Formula  Space group  System  Method  Remark  Result
AgCu3Al6  P3m1  -  DFT-PBEsol  -  DOS near E_F (about ±0.4 eV) 0.281 states/eV per atom
Sr3Al2O6  No. 139  -  DFT-PBEsol  -  elastic modulus C13 62.62 GPa; elastic modulus C33 236.2 GPa; elastic modulus C44 70.73 GPa; Poisson's ratio from the Hill-averaged bulk and shear moduli 0.263; v_L (polycrystal) 6.843 km s⁻¹; transverse acoustic velocity v_T in polycrystalline form 3.883 km s⁻¹
TaCoAl2  P4/mmm  -  PET-OMat-S (machine-learned potential)  -  formation enthalpy -0.42 eV atom⁻¹
K2PbZrTe4  No. 10  Ti substitutional on Zr (Ti_Zr), site fraction 1/4  hybrid DFT (HSE06)  -  computed largest E_g near the Fermi energy 0.627 eV; computed occupied-unoccupied gap 0.627 eV
CaCu2Si  No. 166  -  DFT (LDA)  doubtful: it includes the strain energy of another functional's geometry  formation enthalpy -0.33 eV atom⁻¹
HgTeCl  No. 2  -  mBEEF  -  computed direct gap E_g,dir 1.034 eV
CuTa2O6  No. 2  -  r2SCAN+rVV10  not the ground state  maximum local spin moment 0.705 μB
Sr2Ag5Al3  No. 21  Li substitutional on Ag (Li_Ag) (site 4 of 4), site fraction 1/15  hybrid DFT (HSE06)  -  DOS near E_F (about ±0.4 eV) 0.284 states/eV per atom
ScInN2  No. 160  O substitutional on N (O_N) (site 2 of 8), site fraction 1/24  MACE-MPA-0 (machine-learned potential)  -  energy of substitution -2.86 eV
ScAg8  I4/mmm  -  r2SCAN+SOC  -  DOS near E_F (about ±0.2 eV) 0.432 states/eV per atom
(101) Mg4FeRh5 surface  No. 123  thickness t = 9.0 Å  hybrid DFT (HSE06)  -  computed E_gap 0.00 eV
Nb2Ni9Cu  P4/mmm  -  DFT (LDA)  -  DOS near E_F (about ±0.4 eV) 0.682 states/eV per atom
BSi2P  I-42d  -  DFT (r2SCAN)  -  elastic modulus C33 234.4 GPa; elastic modulus C44 126.8 GPa; Poisson's ratio from the Hill-averaged bulk and shear moduli 0.170; Vickers hardness H_V from an empirical formula 16.11 GPa; v_L (polycrystal) 10.01 km s⁻¹; transverse acoustic velocity v_T in polycrystalline form 6.308 km s⁻¹
(110) Bi2Pd surface  No. 225  thickness t = 7.2 Å  MGGAC  -  DOS near E_F (about ±0.2 eV) 0.441 states/eV per atom
(10-10) CeAgPb surface  No. 186  thickness t = 4.2 Å  SCAN+rVV10  doubtful: it includes the strain energy of another functional's geometry  E_surf 1.24 J m⁻²
(10-10) Y6Ga2Al surface  No. 189  thickness t = 20.2 Å  HSE12s  -  E_vac − E_F 2.79 eV
AuCu  I41/amd  (110) surface, 12.0 Å film  r2SCAN+D3(BJ)-ATM  -  E_vac − E_F 4.70 eV
PdPt3Te8  R-3  -  DFT-PBEsol  -  volume per atom 23.8 Å³/atom
Hf2Rh2Au  P4/mbm  (100) surface, 3.7 Å film  DFT-PBEsol  -  average nearest-neighbor distance 2.657 angstrom; separation of the film's two opposite outermost atomic planes 2.686 angstrom; minimum interatomic distance 2.608 angstrom
Al2S3  No. 8  -  DFT (r2SCAN)  -  hole effective mass (harmonic mean over directions) 1.121 mₑ
Cu4MnTeSe3  No. 8  -  PET-OMat-S (machine-learned potential)  -  volume per atom 20.7 Å³/atom
(010) Ga2Al3As5 surface  No. 8  thickness t = 6.0 Å  vdW-DF3-opt2  -  electron affinity (EA) 5.05 eV
Ga6PAs5  No. 8  -  DFT (r2SCAN)  -  computed E_gap 1.15 eV
W2SeTe3  -  Mo substitutional on W (Mo_W) (next to 2 Se and 4 Te) in a sheet, site fraction 1/12  DFT (r2SCAN)  doubtful  electron affinity (EA) 3.88 eV
(110) CuBiSF2 surface  No. 63  thickness t = 7.3 Å  AM05  -  electron affinity (EA) 3.22 eV
Mg2Sc2Zr  -  (001) thin film, thickness: approx. 11 Å, indexing: ordered cell  DFT (r2SCAN)  -  DOS near E_F (about ±0.2 eV) 0.931 states/eV per atom
(010) Cd2HgSSe2 surface  No. 36  thickness t = 7.4 Å  TASK  -  electron affinity (EA) 3.77 eV
Ti5FeN6  No. 12  -  hybrid DFT (HSE06)  not the ground state  computed E_gap 0.00 eV
(110) PdNi2Sn4 surface  No. 12  thickness t = 7.8 Å  BEEF-vdW  -  E_vac − E_F 4.66 eV
(010) CsK2Br3 surface  No. 71  thickness t = 13.7 Å  DFT (r2SCAN)  -  ionization potential (IP) 6.05 eV
ScCuSnS3  No. 36  -  DFT-PBEsol  -  transverse acoustic velocity v_T in polycrystalline form 2.723 km s⁻¹; elastic-constant Debye temperature T_D 333.0 K
(001) K2NiF4-type Sr2RuO4 surface  -  thickness t = 12.7 Å  hybrid DFT (HSE06)  -  DOS near E_F (about ±0.2 eV) 0.415 states/eV per atom